DFT results

At the rev-vdW-DF2 level, Ru(acac) adsorbed on Ru(10-15) (acac: acetylacetonate) shows a shortest adsorbate-surface Ru-Ru bond length of 2.49 Å, a smallest bond length between O of the adsorbate and Ru of the surface of 1.96 Å, a smallest bond length between C of the adsorbate and Ru of the surface of 2.24 Å, a longest C-C bond length in the adsorbate of 1.51 Å, a Ru–O bond length in the adsorbate of 2.12 Å and a longest C–O bond in the adsorbed species of 1.35 Å.